Within r2SCAN, Na3ErI6 [C2] is found to have a high-frequency dielectric constant of 3.49.
Within the bands' velocities (r²SCAN, with PBEsol's spin-orbit correction), Li3CdTl2 [P4/mmm] is found to have a ħω_p (r2SCAN, incl. any SOC correction) of 6.97 eV.
Hf3ZrC2 [R-3m] was studied in Eliashberg theory (on r²SCAN's linear response, with PBEsol's spin-orbit correction), where its electronic heat capacity coefficient calculated with r2SCAN, after any correction for spin-orbit interaction equals 11.58 mJ/(mol K²), its anisotropic Eliashberg Tc (r2SCAN, with any spin-orbit correction) equals 0.6 K, its λe-ph equals 0.43, its Tc (isotropic Migdal–Eliashberg) equals 0.5 K, its clean-limit λL (r2SCAN, SOC-corrected where applicable) equals 67 nm and its clean-limit coherence length (r2SCAN, with any SOC correction) equals 675 nm.
trisodium antimonide [P63/mmc] was studied in perturbation theory (r²SCAN), where its ε_inf specified in the AMSET settings equals 7.1.
Al4SnO7 [Pmn21] was studied in r2SCAN, where its theoretical smallest direct gap equals 4.41 eV.
Within HSE06+D3, strontium hafnium sulfide [Pnma] is found to have a theoretical smallest direct gap of 1.28 eV, a density of 5.58 g/cm3 and a formation energy with respect to competing phases of -51 meV/atom.
a (301)-oriented Sc2AgSi2 surface [P4/mbm] was studied in r²SCAN+rVV10, where its surface energy σ equals 1.64 J m-2.
Within r2SCAN, CeHf7O16 [P1] is found to have a magnetic moment of 0.00 Bohr magnetons per atom.